LAK ΔSCF on r2SCAN geometries run on amorphous InGaZnO4 with a low mass density of 4.75 g cm⁻³, O atom (neighbours Ga at 1.87 Å (which has 4 O), In at 2.11 Å (4 O), In at 2.12 Å (5 O); 3.29 Å from the defect) at an O vacancy (charge 0; the missing O was bonded to 3 In and 1 Ga; nearest metals In at 1.6 Å, In at 2.2 Å, In at 2.5 Å, Ga at 2.6 Å and Zn at 3.4 Å) (remark: not checked against measurements; a learned potential made the glass) finished: O 1s core-level shift (CLS) from the mean O binding energy in the pristine film = -0.41 eV
scalar-relativistic LDA run on isolated neutral C–Au diatomic system, lowest electronic state found, relative to the separate atoms (remark: not checked against measurements) finished: interaction energy at a separation of 0.5 Å = 743.0 eV, interaction energy at a separation of 0.6 Å = 415.6 eV, interaction energy at a separation of 0.7 Å = 234.0 eV, interaction energy at a separation of 0.8 Å = 133.0 eV, interaction energy at a separation of 0.9 Å = 76.25 eV, interaction energy at a separation of 1 Å = 43.43 eV
ωB97M-V/SMD//B3LYP-D4 run on aqueous cleavage of the Si-O bond of Si(CH3)3-OSiH3 (a cluster model of a low-k organosilicate) by NH2OH (by its O), 3 further explicit waters, etchant at 1 mol/L, associative path (remark: this method missed its lab check; the change with temperature is unreliable) finished: ΔG‡(80 °C, largest rise from reactants or any earlier minimum) = 119.0 kJ mol⁻¹, log10(k_Eyring/s⁻¹) per bond at 80 °C with 1 mol/L etchant = -4.7
LAK on r2SCAN geometries run on In-Ga-Zn oxide (amorphous, 4:2:3 metal atomic ratio), Ga atom (bonded to 4 O; 3.70 Å from the defect) at an O vacancy (charge +2; the missing O was bonded to 1 Ga and 2 Zn; nearest metals Zn at 2.0 Å, Ga at 2.1 Å, Zn at 2.3 Å, In at 3.5 Å and Ga at 3.6 Å) (remark: such values missed their lab check; a learned potential made the glass) finished: NQCC C_Q for Ga-71 = -15.9 MHz
HSE06 ΔSCF on r2SCAN geometries run on anatase TiO2 (I41/amd), Al on Ti's site next to F on O's site, charge 0, atom: Al with 5 O at 1.85 to 1.90 Å and 1 F at 1.91 Å, part of the defect (remark: such values missed their lab check, which had only other elements) finished: Al 2p binding energy minus that of aluminum substituting for titanium in charge state -1 = 0.26 eV
rev-vdW-DF2 run on H2O* on Cu(111) finished: O–H bond length in the adsorbate = 0.98 Å
ωB97M-V//ωB97X-D3(BJ) run on gaseous BBr3(thf), name: tribromo(tetrahydrofuran)boron finished: B 2p component of the MO hosting the attached electron after dissociation of the anion = 37 %, Br 4p component of the MO hosting the attached electron after dissociation of the anion = 30 %, B 2s component of the MO hosting the attached electron after dissociation of the anion = 17 %, fraction of the fragmented anion's excess-electron orbital lying outside the occupied free-atom shells = 15 %, r_rms of the excess-electron orbital (fragmented anion) = 2.0 Å
RPBE//rev-vdW-DF2 run on reaction H2* → 2 H* on Si-terminated tetragonal MoSi2(112) precovered with 3.2 CH per nm², 1.24 nm² cell (remark: the surface itself rearranges; it binds differently on the clean surface) finished: TS energy shift, covered minus clean surface, gas-referenced = -0.12 eV
HSE06 on r2SCAN geometries (VASP) run on CSi (#186), As_C at the (4,4) quadruple Shockley stacking fault (4SSF) on (0001), 4H polytype, Zhdanov numbers counted towards the Si face, charge +1 (remark: not checked against measurements; uncertain by about 0.01 eV from the potential step across the fault) finished: energy change on moving the guest from a bulk cubic site on its lower-energy side of the polar fault to the site nearest the fault plane (negative if bound) = 0.138 eV, energy change on moving the guest from a bulk cubic site on its lower-energy side of the polar fault to the lowest-energy site near the fault (negative if bound) = 0.106 eV
r2SCAN+rVV10 run on a shorted capacitor of tetragonal (P4mm) BaTiO3 (001) between Pt(001) electrodes, 25 cation planes thick, ending in TiO2, fcc Pt strained to fit the film, abrupt single-domain model, planes counted from the interface that the polarization points away from (remark: not checked against measurements) finished: layer-resolved density of states at EF for cation layer 19 = 0.063 per eV per cation, layer-resolved density of states at EF for cation layer 20 = 0.0013 per eV per cation, layer-resolved density of states at EF for cation layer 21 = 0.15 per eV per cation, layer-resolved density of states at EF for cation layer 22 = 0.0027 per eV per cation, layer-resolved density of states at EF for cation layer 23 = 0.27 per eV per cation, layer-resolved density of states at EF for cation layer 24 = 0.015 per eV per cation
transition-state theory on ωB97M-V//r2SCAN+rVV10 run on methylated amorphous SiO2 (a model of SiOCH), with 2.8 Si-CH3 and 1.4 OH per nm², dicarbonyl(cyclopentadienyl)(ethyl)ruthenium adsorbed on a full inhibitor layer of bis(dimethylamino)dimethylsilane (bound by SiMe2(NMe2)2 + H* → SiC4H12N* + C2H7N; 0.7 per nm²), 1.45 nm² cell, gas at 10 Pa (remark: not checked against measurements; one patch of a glass that a learned potential made; the slab may have a lower form; with estimated vibrations) finished: log10 θeq of the intact molecule at 250 °C, neglecting reactions = -7.7
CCSD(T)//PBE0-D3(BJ) run on the gas-phase reaction InHCl2 → InCl2 + H (remark: not checked against measurements) finished: BDE at 298 K = 284.3 kJ mol⁻¹
r2SCAN-D4//ωB97X-D3(BJ) run on electron-induced fragmentation of gas-phase ZrS into S⁺, a neutral zirconium atom and 2 outgoing electrons (remark: not checked against measurements; a ground state's spin is unsure; an atom's spin-orbit lowering may be too small) finished: thermochemical onset at 0 K = 16.23 eV
HSE06 on r2SCAN geometries run on In-Ga-Zn oxide (amorphous, 2:1:1 metal atomic ratio), Zn atom (bonded to 4 O at 1.89 to 2.05 Å), defect-free, quenched sample 6 (remark: such values missed their lab check; a learned potential made the glass) finished: ⁶⁷Zn quadrupole coupling constant (C_Q) = 28.7 MHz
rev-vdW-DF2//r2SCAN+rVV10 run on clean cobalt (0001) surface, reaction Ru(EtCp)2 → C14H17Ru* + H* (by C-H scission; Ru(EtCp)2 = bis(ethylcyclopentadienyl)ruthenium) at a full inhibitor layer of acetic acid (bound by AcOH → C2H3O2* + ½ H2; 6.8 per nm²), 1.47 nm² cell (remark: not checked against measurements; the inhibitors move aside, over an unknown barrier) finished: reaction energy to the adsorbed products, relative to the separated reactants = 1.27 eV
PBE0-D3(BJ)//ωB97X-D3(BJ) run on the gas-phase dissociative electron attachment e⁻ + 4-MeOC6H4NH2 → C7H8NO⁻ (SMILES COc1ccc([NH])cc1) + H, parent molecule: 4-methoxyaniline (remark: not checked against measurements) finished: thermochemical onset at 0 K = 2.36 eV
DLPNO-CCSD(T)/CBS//B3LYP-D4 plus ωB97M-V/SMD solvation run on the aqueous oxidation of the Si-Si bond of SiH2(SiH3)-SiH3 (a cluster model of silicon) by H2O2 with F⁻, 3 further explicit waters, etchant at 1 mol/L, its parts already together, multistep oxidation (remark: this method missed its lab check) finished: ΔGRC relative to isolated reactants (T = 25 °C) = 25.5 kJ mol⁻¹, first transition-state Gibbs energy referenced to infinitely separated reactants (silicon–oxygen bond formation and 2 hydrogen transfers, 25 °C) = 86.0 kJ mol⁻¹, free energy ΔG_int at 25 °C of the reaction intermediate prior to bond scission relative to the free reactants = 81.1 kJ mol⁻¹, free energy of the second transition state (formation of the Si-O bond, cleavage of the Si-Si and O-O bonds and 4 hydrogen transfers) with respect to the isolated reactants at 25 °C = 98.2 kJ mol⁻¹, ΔG of the product complex vs. separated reactants (25 °C) = -480.8 kJ mol⁻¹
LAK on r2SCAN geometries run on GaN (space group P6_3mc) doped with 9.2×10²⁰ cm⁻³ of Cd replacing 2.08% of the Ga atoms, periodic array of neutral dopants, at the undoped r2SCAN lattice, no spin-orbit coupling (remark: the same calculation in HSE06 missed its lab check) finished: increase in the optical gap ΔEg,opt = -0.017 eV
ωB97X-D3(BJ) run on gaseous Ti(NEtMe)2⁻, doublet, anion of: bis(ethylmethylamido)titanium finished: center-to-ligand Ti-N separation = 1.963 Å, N–Ti–N angle = 133 deg
LAK + Boltzmann transport with a constant relaxation time run on Ni4P2Y (#136), r2SCAN structure (remark: the same calculation in r2SCAN missed its lab check on Hall coefficients for a constant mean free path) finished: weak-field ordinary Hall coefficient at 295 K with the magnetic field along the a axis = 2.81 ×10⁻¹⁰ m³/C, initial slope dρ_H/dB of the ordinary Hall resistivity at 295 K for B ∥ c (negative if electron-like) = 8.68 ×10⁻¹⁰ m³/C, directional mean of the ordinary Hall coefficient for ωcτ ≪ 1 at 295 K (RH < 0 for electrons) = 4.76 ×10⁻¹⁰ m³/C
ωB97M-V/SMD//B3LYP-D4 run on the aqueous cleavage of the Si-O bond of Si(OSiH3)F2-OSiH3 (a cluster model of SiO2) by OH⁻ with N(CH3)4⁺, 3 further explicit waters, etchant at 1 mol/L, its parts already together, associative path (remark: this method missed its lab check) finished: electronic energy of the entrance-channel complex relative to the separated-reactant asymptote = -40.9 kJ mol⁻¹, relative electronic energy of TS1 (Si–O formation and H transfer, separated reactants set to zero) = -32.2 kJ mol⁻¹, electronic energy of the adduct intermediate relative to the separated reactants = -147.6 kJ mol⁻¹, ΔE_elec of the Si–O bond-breaking transition state TS2 vs. separated reactants = -80.6 kJ mol⁻¹, electronic energy of the post-reactive complex measured from the reactants at infinite separation = -134.6 kJ mol⁻¹
r2SCAN ΔSCF on r2SCAN+rVV10 geometries run on CoSi2(111) (bare, Si-Co-Si termination), Ta atom (in C8H24N4Ta; bonded to 4 N, and to Co and Si of the surface) of reacted Ta(NMe2)5 (split into C8H24N4Ta (on Co and Si) and C2H6N (on Si)), coverage 0.91 per nm² (remark: its lab check passed, but had no case like this; its calibration, in a metal, may not carry over; other products may be lower; less sure for a transition metal in a compound) finished: Ta 4f7/2 BE (vs. EF, one-point calibration to experiment) = 24.23 eV
r2SCAN-D4//PBE0-D3(BJ) run on gas-phase reaction In(OiPr)3 + HF → InF(OiPr)2 + iPrOH (remark: not checked against measurements) finished: ΔH_298K for the reaction = -27.4 kJ mol⁻¹
HSE06 run on an O vacancy in a stack of amorphous SiO2 between Mo(110) electrodes with 1.8 more O per nm², 5.6 Å from the electrode's outer plane at interface 1, in the amorphous SiO2, at a site bonded to 2 Si, 8.9×10¹³ per cm² (remark: one site in one model) finished: q at EF of the electrode = 0.00 e, Bader charge transfer from defect to electrode, in electrons gained by the electrode = -0.08, shortest distance across the vacancy, Si-Si = 2.44 Å
PBEsol ΔSCF on r2SCAN+rVV10 geometries run on clean TiN(100) surface, surface Ti atom (bonded to 5 N, and to Si of the adsorbate; level with the adsorbate-free surface's top heavy atom) beside reacted SiH2Cl2 (split into ClH2Si (on Ti) and Cl (on Ti)), coverage 0.86 per nm² (remark: its lab check passed, but had no case like this; other products may be lower) finished: Ti 2p3/2 chemical shift referenced to the substrate's own Ti 2p3/2 line = -0.02 eV
r2SCAN-D4/SMD//B3LYP-D4 run on Si–O bond scission by HF in water for the SiH2(OSiH3)–OSiH3 cluster model of hydrogen silsesquioxane (HSQ), 3 further explicit waters, etchant at 1 mol/L, associative path (remark: this method missed its lab check) finished: ΔGRC relative to isolated reactants (T = 25 °C) = 30.7 kJ mol⁻¹, first transition-state Gibbs energy referenced to infinitely separated reactants (silicon–fluorine bond formation and 2 hydrogen transfers, 25 °C) = 42.1 kJ mol⁻¹, ΔG(separated reactants → intermediate adduct) at 25 °C = 39.1 kJ mol⁻¹, G(TS2) − ΣG(isolated reactants) for Si–O bond breaking with 2 H transfers at 25 °C = 36.9 kJ mol⁻¹, ΔG of the product complex vs. separated reactants (25 °C) = 26.1 kJ mol⁻¹
PBEsol ΔSCF on r2SCAN+rVV10 geometries run on clean RuAl(110) surface, surface Ru atom (bonded to 6 Al and 4 Ru, and to O of the adsorbate; 0.1 Å above the adsorbate-free surface's top heavy atom) beside intact adsorbed MeOH, coverage 1.00 per nm² (remark: its lab check passed, but had no case like this; its calibration, in a metal, may not carry over) finished: Ru 3d5/2 BE (vs. EF, one-point calibration to experiment) = 278.83 eV
rev-vdW-DF2 run on AlEt3 adsorbed on bare NiSi(010), in the setting Pnma, whose b is the shortest axis, coverage 0.89 per nm², reacted: split into AlC4H10 (on Ni) and C2H5 (on Si), 1 Al-C bond opened (remark: not checked against measurements; the thin slab distorts; counts from the monomer, though the vapour can be largely dimers; the surface is metastable, as it has a lower form; other products may be lower) finished: reactive adsorption energy relative to the gas-phase molecule (negative = exothermic) = -2.59 eV
r2SCAN+rVV10 run on monoclinic (P21/c) ZrO2 with N on 1.56% of the anion sites and F on 1.56% of the anion sites, stress-free, Zr32O62NF cell finished: Zr effective coordination number = 6.7, average bond distance of Zr to its bonded neighbors = 2.143 Å, O effective coordination number = 3.4, average bond distance of O to its bonded neighbors = 2.143 Å, N effective coordination number = 3.9, average bond distance of N to its bonded neighbors = 2.128 Å
ωB97M-V//ωB97X-D3(BJ) run on the gas-phase dissociation ReF5 → ReF4 + F (remark: not checked against measurements) finished: bond dissociation energy (BDE) at 0 K = 4.05 eV
r2SCAN+rVV10 run on otherwise clean Si(001) surface in its 2×1 reconstruction under +3.0% in-plane strain, reaction GeH3* → GeH2* + H* (decomposition of an adsorbed fragment; the group's H moves to a surface Si atom that is two bonds from its site, and its Ge atom bonds to a surface Si atom that is bonded to its site) at the two atoms of one dimer (Si-GeH3 and Si-H), 2.51 nm² cell (remark: a bare dimer is flat rather than buckled in some state; on this stretched face a flat dimer may be lower) finished: ZPVE correction to the activation barrier = -0.03 eV
rev-vdW-DF2//PBE0-D3(BJ) run on gas-phase reaction vtms → Si(CH3)2(CHCH2) + CH3, vtms: vinyltrimethylsilane, SiC5H12 finished: ΔH_298K of reaction = 358.0 kJ mol⁻¹